According to r2SCAN+rVV10, a (010)-oriented surface of InGaS2 in Pmn2_1 has an ionization energy of 6.5 eV.

At the DFT (PBEsol) level, Th2HfSnC2 in P6_3/mmc shows a net spin moment of 0.0 Bohr magnetons per atom.

At the r2SCAN+D4 level, berndtite (tin disulfide) in P-3m1 shows a net spin moment of 0.0 Bohr magnetons per atom.

According to r2SCAN+rVV10, RbKNaBiTe3 in P2_13 has a rigidity modulus of 7 GPa and a modulus of elasticity in tension of 19 GPa.